DFT results

[LDA] wurtzite MgTe [P63mc], (11-20) surface, 4.6 Å film (remark: doubtful: it includes the strain energy of another functional's geometry): surface energy per unit area = 0.4 J m-2
[GGA-PBEsol] WSiC2 [P63mc, no. 186], (11-20) face, 6.2 Å film: mean nearest-neighbour (NN) spacing = 1.885 angstrom, film thickness t from the outermost nuclear positions = 4.763 angstrom, smallest interatomic separation = 1.802 angstrom
[r²SCAN] MgZnO2 [R3m], (11-20) surface, 6.4 Å film: electron affinity χ = 3.2 eV
[GGA-PBE] PdCoO2 delafossite: N(E) within ~0.4 eV of EF = 0.349 states/eV per atom
[PET-OMat-S (machine-learned potential)] BiSbSeTe2 [C2/m, no. 12], two-dimensional structure, 1 layer (remark: doubtful: it includes the strain energy of another functional's geometry): ΔHf = -0.2 eV/atom
[GGA-PBE] hafnium titanium silicide (HfTiSi4) [Amm2, no. 38], neutral vacancy on the silicon sublattice (next to 2 Hf, 6 Si and 2 Ti), under -2.4% of biaxial strain in the (010) plane (on the ordered crystal's own axes), 30-atom cell: N(E) within ~0.4 eV of EF = 0.304 states/eV per atom
[GGA-PBE] Mn3Ge [Pm-3m], (111) surface, 10.4 Å film: computed VBM–CBM gap = 0.0 eV [measured: bulk Mn3Ge (phase not stated): band gap 0 eV (a metal, no gap)]
[HSE] SrCaPCl [P4/mmm], (110) surface, 6.1 Å film: computed VBM–CBM gap = 2.0 eV
[GGA-PBEsol] α-cristobalite germanium dioxide [P41212, no. 92], (0 0 1) face, 5.5 Å film: electron affinity χ = 6.0 eV
[GGA-PBEsol] NiSi (nickel monosilicide) [Pmmn, no. 59]: N(E) within ~0.2 eV of EF = 0.276 states/eV per atom, mean magnitude of the group velocity on the Fermi surface = 5.912 10⁵ m/s
[HSE06@PBE] LiI (lithium iodide), (001)-oriented film, about 15 Å thick: computed minimum direct band gap = 5.240 eV
[MACE-MPA-0 (machine-learned potential)] magnesium zinc oxide (MgZn4O5) [Cm, no. 8], neutral vacancy on the zinc sublattice (site 4 of 4), 30-atom cell, from the pure elements: formation energy = 4.5 eV
[LDA] SiGe [R-3m, no. 166], (11-20) face, 5.9 Å film, hydrogen-capped: electron affinity χ = 3.4 eV
[GGA-PBE] vacancy-ordered double perovskite rubidium hexabromostannate [Fm-3m, no. 225], (1 1 1) face, 12.7 Å film: ionization energy = 6.4 eV
[SevenNet-l3i5 (machine-learned potential)] lanthanum scandium tantalum oxide (LaScTa2O8) [Cm, no. 8]: cell volume per atom = 14 Å3/atom
[GGA-PBEsol] Ti2SiGe [Pmmm, no. 47], arsenic-for-germanium substitution, 1 in 8: substitution energy E_sub = -0.2 eV
[r²SCAN] intermetallic Mg3Au, (0001)-oriented film, about 8 Å thick, with Al for the outermost Mg: electron work function = 4.3 eV
[PET-OMat-S (machine-learned potential)] intermetallic Cu2InAl3 [Fmm2, no. 42]: cell volume per atom = 16 Å3/atom
[HSE] lead zirconium titanium oxide (Pb3ZrTi2O9) [Pmm2, no. 25], neutral vacancy on the lead sublattice (site 1 of 2), 30-atom cell: computed largest energy gap near the Fermi level = 2.099 eV, computed electronic gap between occupied and empty levels = 1.747 eV
[r²SCAN] Mo [Im-3m]: N(E) within ~0.4 eV of EF = 0.607 states/eV per atom
[optB86b-vdW] titanium molybdenum telluride (TiMoTe4), two-dimensional structure (remark: doubtful): electron work function = 5.1 eV
[SCAN] rock-salt lead selenide [Fm-3m, no. 225], (0 0 1) face, 9.3 Å film: computed minimum direct band gap = 0.975 eV [measured: bulk PbSe (rocksalt, Fm-3m): smallest direct gap 0.29 eV (300 K, direct)]
[LDA] cobalt silver arsenide (CoAgAs2) [P-3m1, no. 164], (11-20) face, 5.7 Å film (remark: doubtful: it includes the strain energy of another functional's geometry): surface energy per unit area = 1.2 J m-2
[r²SCAN] Ge4STe3 [Cm, no. 8], neutral vacancy on the sulfur sublattice, 32-atom cell: average outward displacement of the defect's nearest neighbors = -0.710 angstrom, maximum host-atom displacement = 2.350 angstrom